a GaAl₂B₂As₅(112̄0) slab (R3m) (film thickness 3.8 Å) was studied in rev-vdW-DF2, where its EA equals 4.20 eV.
Within HSE12s, a 2D sheet of Cu₂TiTe₃ (P2₁/m) (2 monolayers) (remark: doubtful) is found to have a calculated direct gap Eg,dir of 0.460 eV.
The Alᵢ× defect in MnAl₅ (P2₁/m) (supercell of 36 atoms, under aluminum-rich conditions) was studied in DFT-LDA (remark: doubtful: it includes the strain energy of another functional's geometry), where its formation energy equals 1.07 eV.
A 2D sheet of Sn₂Te₃ (Pnma) (number of layers: 1) was studied in vdW-DF3-opt2, where its work function φ equals 5.14 eV.
Within r2SCAN meta-GGA, a RbCuTe₃(001) slab (C2/c) (film thickness 7.7 Å) is found to have a mean nearest-neighbor separation of 2.772 angstrom, a film thickness t from the outermost nuclear positions of 6.584 angstrom and a separation of the closest pair of atoms of 2.512 angstrom.
Zr₃MoV₂Si₃ (Amm2) was studied in DFT-LDA (remark: doubtful: it includes the strain energy of another functional's geometry), where its formation energy per atom equals -0.66 eV per atom.
VMo₂CrN₄ (P6̄m2) was studied in DFT (PBEsol), where its frequency of the lowest Γ-point optical mode (negative values denote imaginary frequencies) equals 132.6 1/cm.
The (010) surface of La6P5S (C2/m) (6.3 Å film) was studied in DFT (PBEsol), where its surface energy per unit area equals 1.48 J m-2.
The V_Ti× defect in Ti₂MnIr₂CoAl₂ (P4̄m2) (supercell of 32 atoms) was studied in SOGGA (remark: doubtful), where its density of states within about 0.4 eV of the Fermi energy equals 0.535 states/eV per atom, its spin polarization ratio near the Fermi energy equals 46.95 %, its cell spin magnetic moment equals 8.001 μ_B and its maximum site-projected spin moment equals 3.308 μ_B.
Within mBEEF, a Sc₂SbS(112̄0) slab (R3m) (film thickness 5.6 Å) is found to have a work function φ of 3.92 eV.
Within rev-vdW-DF2, Hf₂MoZn₂ (Cmmm) is found to have a density of states within about 0.4 eV of the Fermi energy of 0.760 states/eV per atom.
Within rVV10, the La_Hf defect (site 1 of 2) in Hf₂ZrTaS₈ (P2/m) (sublattice concentration 1/4) is found to have a density of states within about 0.4 eV of the Fermi energy of 0.398 states/eV per atom.